Calculated properties

We ran HSE06@PBE on BaCaF$_4$ [P4/mmm, tetragonal] (+1% biaxial strain in the (001) plane) and found that its calculated band gap is 8.31 eV. We ran DFT (PBEsol) on KScO2 [R-3m] and found that its lowest optical phonon at the zone centre (negative if imaginary) is 127.0 cm⁻¹. When trigonal Ga4TeSeS2 [P3m1] is calculated with DFT-LDA, the elastic constant C33 is 33.17 GPa, the elastic constant C44 is 11.03 GPa and the Poisson's ratio (Hill average) is 0.245. We ran MACE-MPA-0 (machine-learned potential) on Pb$_6$ZnSe$_7$ [R-3m, rhombohedral] and found that its formation energy is -0.53 eV/atom. When LiPt2Sn [P63/mmc] (+0.75% biaxial strain in the (0001) plane) is calculated with DFT (PBE) (remark: doubtful), the density of states within about 0.2 eV of the Fermi level is 0.404 states/eV per atom. We ran vdW-DF-C09 on SnGeS$_2$ [P1, triclinic] and found that its mean electron effective mass is 0.21 m_e. We ran DFT (PBE) on HfTi$_3$O$_8$ [C2/m, monoclinic] and found that its shortest distance from Ti to its first shell of neighbours is 1.955 Å and its longest distance from Ti to its first shell of neighbours is 2.044 Å. We ran DFT (PBEsol) on Ruddlesden–Popper Li$_2$SrNb$_2$O$_7$ [I4/mmm, tetragonal] (-1.5% biaxial strain in the (001) plane) and found that its energy relative to the unstrained cell is 5.901 meV/atom and its mean in-plane stress, positive in tension is -5.268 GPa. When WMoN$_2$ [P-6m2, hexagonal] is calculated with DFT (PBE), the density of states within about 0.2 eV of the Fermi level is 0.546 states/eV per atom and the mean Fermi velocity is 6.151 10⁵ m/s. When PbSi$_5$Ge$_6$ [P3m1, trigonal] is calculated with r2SCAN meta-GGA, the volume is 22.7 Å³/atom. We ran GLLB-SC on CdZnTeSe [R3m, rhombohedral] and found that its hole mass (harmonic mean over directions) is 0.219 m_e. We ran DFT (PBE) on AlC$_6$ [P6/mmm, hexagonal] and found that its volume is 14.5 Å³/atom. When a 2D sheet of MoSSe is calculated with DFT (PBE) (remark: doubtful: it includes the strain energy of another functional's geometry), the formation energy is -0.78 eV/atom. When MnCd$_3$O$_4$ [P4/mmm, tetragonal] is calculated with DFT (PBE), the net magnetic moment is 0.00 μB/atom. When WMoS$_3$O [Amm2, orthorhombic] is calculated with DFT (PBEsol), the density of states within about 0.4 eV of the Fermi level is 0.505 states/eV per atom. When FeCoAgPb [F-43m, cubic] (on the lattice of FeCoCuPb) is calculated with WC, the mean Fermi velocity is 4.285 10⁵ m/s and the largest spin moment on one atom is 2.926 μB.